{"formula": "InGaO3", "sg": "P6_1", "case": "-3% uniaxial strain along [0001], other dimensions held", "xc": "r2SCAN", "average electron effective mass [m_e]": 0.33}
{"formula": "PbSiCl6", "sg": "Fm-3m", "xc": "GLLB-SC", "average electron effective mass [m_e]": 0.38}
{"formula": "MnTiF6", "sg": "Fm-3m", "case": "-1.5% biaxial strain in the (111) plane", "xc": "PBEsol", "remark": "doubtful", "average electron effective mass [m_e]": 2.48}
{"formula": "GaTaO4", "sg": "Imm2", "xc": "PBEsol", "average electron effective mass [m_e]": 0.87}
{"formula": "C11H24Cl6Tl2Te2", "sg": "P-1", "xc": "rVV10", "average electron effective mass [m_e]": 1.48}
{"formula": "Al3VO7", "sg": "R3m", "case": "on the lattice of Ga3VO7", "xc": "r2SCAN", "remark": "doubtful", "average electron effective mass [m_e]": 5.45}
{"formula": "Cs4CdIn2Cl12", "sg": "R-3m", "xc": "r2SCAN", "average electron effective mass [m_e]": 0.37}
{"formula": "hexagonal SrNiO3", "sg": "P6_3/mmc", "case": "at 9 GPa", "xc": "rev-vdW-DF2", "average electron effective mass [m_e]": 1.12}
{"formula": "C7H3F2As", "sg": "P2_1/m", "xc": "LDA", "average electron effective mass [m_e]": 2.95}
{"formula": "MgCdH4F8", "sg": "F222", "xc": "EV93", "average electron effective mass [m_e]": 0.62}
{"formula": "Na2In2S3Te", "sg": "C2", "xc": "PBEsol", "average electron effective mass [m_e]": 0.24}
{"formula": "BaCaMnO4", "sg": "Fmm2", "xc": "PBEsol", "remark": "doubtful: it relaxed to a cell whose proportions differ from the given one's by over 8%", "average electron effective mass [m_e]": 0.39}
{"formula": "C52H46Se4", "sg": "P-1", "xc": "LDA", "remark": "doubtful", "average electron effective mass [m_e]": 7.99}
{"formula": "B7As3Sb4", "sg": "R3", "case": "-2.4% biaxial strain in the (0001) plane", "xc": "mTASK", "average electron effective mass [m_e]": 0.31}
{"formula": "InB2N3", "sg": "P6_3/m", "case": "at 1 GPa", "xc": "HSE06", "average electron effective mass [m_e]": 0.30}
{"formula": "orthorhombic CdP2", "case": "+2% biaxial strain in the (100) plane", "xc": "optB88-vdW", "average electron effective mass [m_e]": 0.56}